DFT results

the gas-phase transition state leading from Pt(CH3)2(CO) and CH3CH2I to the oxidative-addition product Pt(C2H5)(CH3)2I(CO) (on the S = 0 spin surface) was studied in ωB97X-D3(BJ), where its length of the breaking C–I bond equals 2.50 Å, its MBO(C–I) for the breaking bond equals 0.62, its forming Pt–C bond length equals 2.41 Å, its Pt–C Mayer bond order (forming bond) equals 0.38, its forming Pt–I bond length equals 2.63 Å and its Pt–I Mayer bond order (forming bond) equals 0.52.
the transition state of the gas-phase oxidative addition IrH(PF3)3 + CH3CH2I → IrH(C2H5)I(PF3)3 (singlet path) was studied in ωB97X-D3(BJ), where its length of the breaking C–I bond equals 2.58 Å, its MBO(C–I) for the breaking bond equals 0.61, its forming Ir–C bond length equals 2.77 Å, its Ir–C Mayer bond order (forming bond) equals 0.28, its forming Ir–I bond length equals 2.75 Å and its Ir–I Mayer bond order (forming bond) equals 0.46.